crystal	space group	system	method	remark	result
quartz (SiO2)	P3221, #154	substitutional magnesium impurity at the silicon site, net spin 1 μB at charge +1 and 0 μB at charge 0	DD-r2SCAN	it has rearranged away from the named sites; the same atoms are lower as another defect; from an extrapolated curve; such barriers missed their lab check, and real ones can be far lower	classical hole trapping barrier from configuration-coordinate potential energy curves, defect charge 0 before capture 0.34 eV
tetragonal intermetallic La2Pd2Pb	P4/mbm, #127	r2SCAN structure	LAK + Boltzmann transport with a constant mean free path	not checked against measurements	Δρ⊥/ρ0 (orbital, averaged over three axes, Bλ = 100 T·nm) 2.0 %; Δρ⊥/ρ0 (orbital, averaged over three axes, Bλ = 1000 T·nm) 48 %; orbital Δρ∥/ρ0 averaged over three axes at Bℓ = 100 T·nm 0.76 %; orbital Δρ∥/ρ0 averaged over three axes at Bℓ = 1000 T·nm 8.5 %
the aqueous conversion of [RuF4(OH)2]²⁻ (octahedral, triplet) to [RuF4(OH)2]²⁻ (octahedral, singlet)	-	-	LC-ωPBE-D3(BJ)/SMD//B3LYP-D4 with no outer waters	not checked against measurements	standard Gibbs energy change (ΔG°, 25 °C) 86.0 kJ mol⁻¹
a-HfO2 (6.7 OH/nm²)	-	reaction OH* + Hthd → thd* + H2O (Hthd = 2,2,6,6-tetramethyl-3,5-heptanedione (enol)), 2.39 nm² cell, gas at 10 Pa	transition-state theory on HSE06-D3(BJ)//r2SCAN+rVV10	not checked against measurements; one patch of a glass that a learned potential made; other bonds change too; with estimated vibrations	−kB d ln k_des/d(1/T) of the gaseous product at 250 °C 0.77 eV; log10 of the first-order rate constant for desorption of the gaseous product in s⁻¹ at 250 °C 8.2
aqueous conversion of [Co(SO4)(H2O)5]⁺ (octahedral, singlet, ligand bound by 1 sulfuryl O) to [Co(HSO4)(OH)(H2O)4]⁺ (octahedral, quintet, ligand bound by 1 sulfuryl O, protonated at sulfuryl O)	-	balanced by liquid water; ligand, in any protonation state: sulfate	PBE0-D3(BJ)/SMD//B3LYP-D4 with no outer waters	not checked against measurements	standard Gibbs energy change (ΔG°, 25 °C) 7.5 kJ mol⁻¹
CH3NC(CH3)(O)NCH3 adsorbed on Ru(0001)	-	-	optB88-vdW//rev-vdW-DF2	the same calculation in rev-vdW-DF2 missed its lab check	ΔE_form (ref. CH4(g), NH3(g), H2O(g), H2(g)) 3.07 eV
single tungsten adatom on a bare AlN(10-10) surface	-	-	r2SCAN+rVV10	this method missed its lab check on barriers; assumes that the spin changes freely along the path	activation energy for adatom hopping along the easiest direction 0.383 eV
the reaction AlH3(N(CH3)3)* → AlH2(N(CH3)3)* + H* on Cu(111)	-	-	optB88-vdW//rev-vdW-DF2	this method puts whole depositions too far uphill	reaction energy at infinite separation of the adsorbed species -0.09 eV
SiMe2Cl2 adsorbed on bare C54-TiSi2(001)	-	coverage 0.64 per nm², reacted: split into SiC2H6Cl (on Si and Ti) and Cl (on Ti), 1 Si-Cl bond opened	r2SCAN+rVV10	not checked against measurements; the thin slab distorts; the surface is metastable, as it has a lower form; other products may be lower	reactive adsorption energy from the gas (negative if exothermic) -2.27 eV
an isolated pair of neutral Ba and Au atoms	-	lowest electronic state found	scalar-relativistic r2SCAN	-	ε_HOMO(R = 0.4 Å) -4.27 eV; ε_HOMO(R = 0.45 Å) -4.53 eV; ε_HOMO(R = 0.5 Å) -3.90 eV; ε_HOMO(R = 0.6 Å) -4.16 eV; ε_HOMO(R = 0.7 Å) -2.16 eV; ε_HOMO(R = 0.8 Å) -3.24 eV
InGaZnO4 (amorphous, low density, 5.53 g/cm³)	-	O atom (neighbours Ga at 1.92 Å (which has 4 O), Zn at 1.97 Å (4 O), Zn at 2.01 Å (4 O), In at 2.26 Å (6 O); 2.45 Å from the defect) at an O vacancy holding one H (charge -1; as H on metal; the missing O was bonded to 1 In and 2 Zn; nearest metals Zn at 1.2 Å, In at 1.9 Å, Zn at 2.1 Å, Ga at 3.1 Å and Zn at 3.7 Å)	r²SCAN	not checked against measurements; a learned potential made the glass; metals trap two of the electrons, and in HSE06 such forms are almost never as stable as charge +1; includes a lasting rearrangement of the glass; without the cell's charged background, about 0.2 eV higher per unit of positive charge; with the core hole its sign may differ	initial-state chemical shift of the O 1s binding energy from its mean in the defect-free film -0.27 eV; O 1s BE shift (initial state only, same atom, defective minus pristine) -0.76 eV
gas-phase reaction TaCl3 → TaCl2 + Cl	-	-	a collision-limit estimate on ωB97M(2)//PBE0-D3(BJ) with Lindemann falloff	not checked against measurements; a ground state's spin is unsure; the products need a change of spin	log10(k_max / s⁻¹) at 300 °C in 100 Pa N2, with k_max an upper bound on the rate constant -27.9
aqueous cleavage of the Al-O bond of Al(OH)2(H2O)-OSi(OH)3 (a cluster model of a silicate of Al) by water	-	3 further explicit waters, in pure water, hydrolysis	PBE0-D3(BJ)/SMD//B3LYP-D4	this method missed its lab check; the metal has fewer neighbors than in many solids, so may react far more easily than its film; the metal may hold too few waters; ωB97M-V's barriers on metals are below measured ones; forms with a further bridge, which can be much lower, were left out	maximum Gibbs energy rise from the reactants or any minimum to a later transition state at 25 °C 44.1 kJ mol⁻¹; log10(k_Eyring/s⁻¹) per bond at 25 °C in pure water 5.1
polar orthorhombic (Pca21) Hf0.5Zr0.5O2 with Ca on 3.12% of the cation sites and compensating vacancies on 1.56% of the O sites	-	(111) film at -3% biaxial strain, one quasi-random Zr16Hf15CaO63 cell	r2SCAN+rVV10	not checked against measurements	lattice parameter a 5.185 Å; unit-cell dimension along the b axis 4.999 Å; c 5.040 Å
diamond cubic Si	-	interstitial osmium atom, charge +1, spin 1/2, about D2d symmetry, nucleus: Os with 10 Si at 2.45 to 2.75 Å, part of the defect and with the most spin	HSE06	sensitive to the k-mesh	spin density integrated over the atom's Voronoi cell 0.457 electrons; s-projected spin magnetization within the atom's PAW sphere 0.027 electrons; l = 1 component of the spin population in the atom's PAW sphere 0.003 electrons; d-orbital spin population in the atom's PAW sphere 0.436 electrons; atomic f spin population ρf (PAW sphere) -0.001 electrons
dissociative electron capture by gaseous CoFCl2 to give CoFCl⁻ and atomic chlorine	-	-	r2SCAN-D4//ωB97X-D3(BJ)	not checked against measurements	reaction threshold energy from thermochemistry at 0 K 0.34 eV